Cr<sub>5</sub>Al<sub>2</sub>C<sub>3</sub> (No. 166)
functional: DFT-r2SCAN
heat of formation: -0.09 eV per atom

Tl<sub>2</sub>ZnSiTe<sub>4</sub> (No. 121)
functional: DFT-r2SCAN
K<sub>0</sub>: 25 GPa

ZnMn<sub>2</sub>S<sub>4</sub> (No. 141)
functional: DFT-HSE06
volume: 18.6 Å3/atom

Al<sub>2</sub>BiP (No. 122)
functional: DFT-r2SCAN
remark: no self-trapped carrier was found
E<sub>ST</sub> (hole): 0.00 eV

TaMnIr<sub>2</sub> (No. 123), neutral Ir vacancy defect, Ir-rich regime
functional: DFT-r2SCAN
defect formation enthalpy ΔH<sub>f</sub>: 2.74 eV

Li<sub>2</sub>ScIn<sub>2</sub> (No. 139)
functional: DFT-r2SCAN
ρ<sub>calc</sub>: 4.84 g/cm³
energy above the lowest-energy combination of other phases: 23 meV/atom
cohesive energy per atom: 2.81 eV per atom
density of states at the Fermi level: 0.38 per eV per atom

Mg<sub>5</sub>CdS<sub>6</sub> (No. 12)
functional: DFT-HSE06
theoretical minimum direct band gap: 3.09 eV
theoretical band gap with SOC: 3.07 eV

CaPt<sub>4</sub>Ga<sub>2</sub> (No. 136), neutral Ga vacancy defect
functional: DFT-r2SCAN
ΔM<sub>tot</sub> per vacancy: 0.00 Bohr magnetons

K<sub>2</sub>TaNiSe<sub>4</sub> (No. 15), carriers: holes
functional: HSE06 with spin-orbit coupling where it matters, at 300 K
remark: without spin-orbit coupling
m*<sub>DOS</sub>,h (HSE06): 5.12 m_e

Zr<sub>8</sub>In<sub>4</sub>CN<sub>3</sub>(0001) (No. 164)
functional: DFT-r2SCAN
surface formation energy: 1.84 J/m2

LiNbO3-type LiTaO<sub>3</sub>
functional: an optimally tuned hybrid with spin-orbit coupling
theoretical electronic band gap: 5.94 eV
expt.: band gap = 4.7 eV

HoNiGa<sub>4</sub>(112) (No. 63), spin-paired calculation
functional: DFT-r2SCAN
surface formation energy: 1.09 J/m2